Calculated properties

| Compound | Symmetry | Case | Functional | Remark | Result |
|---|---|---|---|---|---|
| Ti4NbRu5 | #123 | - | BLYP | - | electronic density of states near the Fermi level (within about 0.2 eV) 0.432 states/eV per atom |
| Y4Al2O | I4/mmm | (100) surface, 4.5 Å film | PBEsol | - | work function φ 2.86 eV |
| BaPtSnGe2 | #107 | Ag_Pt defect, 1 in 5 | HISS | - | electronic density of states near the Fermi level (within about 0.4 eV) 0.282 states/eV per atom |
| NbCoGe | #62 | - | HSE03 | - | theoretical band gap 0.00 eV |
| Zr2Sb | I4/mmm | - | GAM | - | electronic density of states near the Fermi level (within about 0.4 eV) 0.720 states/eV per atom |
| Pt3Cu2Al2 | #160 | - | r2SCAN | - | electronic density of states near the Fermi level (within about 0.4 eV) 0.419 states/eV per atom |
| Pd6AlIn | #225 | - | r2SCAN | - | lattice parameter a 7.877 Å; D_calc 10.60 g cm⁻³; average nearest-neighbor distance 2.785 Å; avg. distance from Pd to its 12 NNs 2.785 Å |
| argutite (GeO2) | - | Rh_Ge defect, 1 in 8 | DD-RSH-CAM | doubtful: differences from other cells or methods may come from unequal k-meshes, smearings or other settings | maximum local spin moment 0.717 μ_B |
| SrLa2Sn2 | P4/mbm | In substituting for Sn, 1 in 12 | r2SCAN | - | lattice parameter a 9.148 Å; c 4.139 Å; average distance from the impurity site to the 8 nearest atoms 3.444 Å; relative variation of the volume per atom 0.130 % |
| Y5Ge3 | #193 | Ca_Y defect (8-fold site), 1 in 20 | r2SCAN | - | lattice parameter a 8.500 Å; c 6.459 Å; average distance from the impurity site to the 8 nearest atoms 3.142 Å; relative variation of the volume per atom 0.329 % |
| Hf3VAl2C2 | P3m1 | (11-20) surface, 7.9 Å film | PBEsol | - | magnetization M 0.07 μB per atom |
| TaPd | #129 | Sb_Ta defect, 1 in 16 | HSE06 | - | electronic density of states near the Fermi level (within about 0.4 eV) 0.363 states/eV per atom |
| Cd3Zn3S4Te2 | #8 | neutral Te_Zn defect (site 1 of 3), 36-atom cell, from the pure elements | SevenNet-0 (machine-learned potential) | - | E_f 1.76 eV |
| TiTe2 | P63mc | - | LDA | - | electronic density of states near the Fermi level (within about 0.2 eV) 0.529 states/eV per atom |
| LaRhNiSnAs (100) | #129 | 6.4 Å film | HSEsol | - | theoretical band gap 0.00 eV |
| Mo4SSe2Te5 | #8 | neutral V_Mo defect (site 1 of 4), 24-atom cell | HSE06 | - | theoretical largest energy gap near the Fermi level 0.201 eV; theoretical ε(lowest unoccupied) − ε(highest occupied) 0.201 eV |